{"compound": "Si5 Sn1", "space_group": "I-4m2", "method": "DFT (r2SCAN)", "directional harmonic mean hole mass ⟨1/m_h*⟩⁻¹ [m_e]": 0.191}
{"compound": "silica", "space_group": "C2", "system": "-2.4% (010) biaxial strain", "method": "hybrid DFT (HSE06)", "theoretical bandgap [eV]": 7.59, "observed": "unstrained SiO2 (hexagonal, P3121): band gap = 8.9 eV (direct)"}
{"compound": "Ca1 In1 S1 Se1", "space_group": "R3m", "method": "hybrid DFT (HSE06)", "elastic stiffness constant C13 [GPa]": 36.49, "elastic stiffness constant C33 [GPa]": 100.4, "elastic stiffness constant C44 [GPa]": 33.40, "ν (Hill average)": 0.299, "speed of sound (longitudinal, polycrystalline) [km/s]": 4.333, "polycrystalline shear wave velocity [km/s]": 2.319}
{"compound": "Al1 As1 B3 P3", "space_group": "Amm2", "method": "DFT-PBEsol", "remark": "without LO-TO splitting", "top zone-centre optical mode [1/cm]": 692}
{"compound": "potassium azide", "space_group": "R-3m", "system": "shear strain of +4.5% between the [1-100] and [11-20] directions", "method": "DFT (r2SCAN)", "strain energy [meV atom⁻¹]": 0.656, "shear stress component [GPa]": 0.230}
{"compound": "Al2 As3 B2 P1", "space_group": "Cm", "method": "HISS", "theoretical smallest direct gap [eV]": 1.505}
{"compound": "YScC", "space_group": "P2/m", "system": "+2.4% uniaxial strain along [010]", "method": "AM05", "mean density of states in a window of roughly ±0.2 eV centred on E_F [states/eV per atom]": 0.936, "strain energy [meV atom⁻¹]": 4.864, "uniaxial stress (tension positive) [GPa]": 3.203}
{"compound": "Cu4 Mg4 Sb1 Sn3", "space_group": "P-43m", "method": "DFT-PBEsol", "density [g/cc]": 5.918, "average nearest-neighbor distance [Å]": 2.662, "lattice parameter a [Å]": 6.151, "mean Sn–neighbor distance (4 nearest neighbors) [Å]": 2.665, "mean Sb–neighbor distance (4 nearest neighbors) [Å]": 2.660}